Computed values

chalcopyrite ZnGeN₂ by r2SCAN meta-GGA → αV/3 at room temperature 4.4 10⁻⁶/K, mean αL (300–1000 K) 6.0 10⁻⁶/K, mean linear CTE at room temperature (full QHA) 4.5 10⁻⁶/K, average Gruneisen parameter at room temperature 0.94, rate of pressure rise with temperature at constant volume at room temperature 2.4 MPa/K, relative volume increase due to zero-point motion 0.71 % of volume